r2SCAN gives Ca4Pd (Ibam) an electron occupation of the 4d subshell per palladium atom of 9.7 and an occupied Pd 4d band center relative to the Fermi level of -3.11 eV.
r2SCAN gives monoclinic MoNiSi (P2<sub>1</sub>/m, No. 11) an electron occupation of the 4d subshell per molybdenum atom of 5.5, an occupied Mo 4d band center relative to the Fermi level of -2.91 eV, an electron occupation of the 3d subshell per nickel atom of 8.8, an occupied Ni 3d band center relative to the Fermi level of -2.66 eV, an electron occupation of the 3p subshell per silicon atom of 2.9 and an occupied Si 3p band center relative to the Fermi level of -4.52 eV.
r2SCAN+rVV10 predicts that triclinic C<sub>10</sub>H<sub>10</sub>Cl<sub>2</sub>HgN<sub>6</sub>O<sub>2</sub> (P-1, No. 2) has an electron occupation of the 5d subshell per mercury atom of 10, a centre of gravity of the occupied Hg 5d states with respect to the top of the valence band of -5.11 eV, an electron occupation of the 2p subshell per carbon atom of 2.4, a centre of gravity of the occupied C 2p states with respect to the top of the valence band of -5.63 eV, an electron occupation of the 2p subshell per oxygen atom of 4.7 and a centre of gravity of the occupied O 2p states with respect to the top of the valence band of -3.02 eV.
r2SCAN+rVV10 gives Sc4SbTe4 (C2/m) an electron occupation of the 3d subshell per scandium atom of 1.8, an occupied Sc 3d band center relative to the Fermi level of -3.00 eV, an electron occupation of the 5s subshell per antimony atom of 1.6, an occupied Sb 5s band center relative to the Fermi level of -10.00 eV, an electron occupation of the 5p subshell per antimony atom of 4.1 and an occupied Sb 5p band center relative to the Fermi level of -3.08 eV.
r2SCAN predicts that WMoNi2 (Pm) has an electron occupation of the 5d subshell per tungsten atom of 5.0, an occupied W 5d band center relative to the Fermi level of -2.98 eV, an electron occupation of the 4d subshell per molybdenum atom of 5.3, an occupied Mo 4d band center relative to the Fermi level of -2.83 eV, an electron occupation of the 3d subshell per nickel atom of 8.8 and an occupied Ni 3d band center relative to the Fermi level of -2.27 eV.
r2SCAN predicts that Gd2RhAl3 (P63/mmc) has an electron occupation of the 3p subshell per aluminum atom of 2.2 and an occupied Al 3p band center relative to the Fermi level of -2.91 eV.
r2SCAN gives Cu2(PO4)F (C2/c) an electron occupation of the 3d subshell per copper atom of 9.2, a centre of gravity of the occupied Cu 3d states with respect to the top of the valence band of -1.90 eV, an electron occupation of the 3p subshell per phosphorus atom of 1.0, a centre of gravity of the occupied P 3p states with respect to the top of the valence band of -6.17 eV, an electron occupation of the 2p subshell per oxygen atom of 5.1 and a centre of gravity of the occupied O 2p states with respect to the top of the valence band of -4.03 eV.
r2SCAN predicts that tetragonal AuPtZn<sub>2</sub> (P4/mmm, No. 123) has an electron occupation of the 5d subshell per platinum atom of 9.3, an occupied Pt 5d band center relative to the Fermi level of -3.73 eV, an electron occupation of the 5d subshell per gold atom of 9.8, an occupied Au 5d band center relative to the Fermi level of -5.26 eV, an electron occupation of the 3d subshell per zinc atom of 10 and an occupied Zn 3d band center relative to the Fermi level of -7.81 eV.
r2SCAN+U gives rhombohedral O<sub>10</sub>PuU<sub>4</sub> (R-3m, No. 166) an electron occupation of the 5f subshell per plutonium atom of 4.9, an occupied Pu 5f band center relative to the Fermi level of -2.23 eV, an electron occupation of the 2p subshell per oxygen atom of 4.7 and an occupied O 2p band center relative to the Fermi level of -4.42 eV.
r2SCAN gives cubic LaMn<sub>4</sub>Sb<sub>12</sub> (Im-3, No. 204) an electron occupation of the 5d subshell per lanthanum atom of 2.1, an occupied La 5d band center relative to the Fermi level of -2.88 eV, an electron occupation of the 4f subshell per lanthanum atom of 0.2, an occupied La 4f band center relative to the Fermi level of -1.59 eV, an electron occupation of the 3d subshell per manganese atom of 5.6 and an occupied Mn 3d band center relative to the Fermi level of -3.26 eV.
r2SCAN+rVV10 gives orthorhombic AuGa<sub>4</sub>S<sub>7</sub> (Pmn2<sub>1</sub>, No. 31) an electron occupation of the 5d subshell per gold atom of 9.5, a centre of gravity of the occupied Au 5d states with respect to the top of the valence band of -3.17 eV, an electron occupation of the 4s subshell per gallium atom of 1.0, a centre of gravity of the occupied Ga 4s states with respect to the top of the valence band of -7.59 eV, an electron occupation of the 4p subshell per gallium atom of 1.7 and an electron occupation of the 3p subshell per sulfur atom of 4.5.
r2SCAN+rVV10 predicts that monoclinic Cl<sub>8</sub>NaSn<sub>2</sub>Y (P2/m, No. 10) has an electron occupation of the 4d subshell per yttrium atom of 1.6, an electron occupation of the 5s subshell per tin atom of 2.0, a centre of gravity of the occupied Sn 5s states with respect to the top of the valence band of -4.48 eV, an electron occupation of the 5p subshell per tin atom of 1.3, an electron occupation of the 3p subshell per chlorine atom of 5.5 and a centre of gravity of the occupied Cl 3p states with respect to the top of the valence band of -2.61 eV.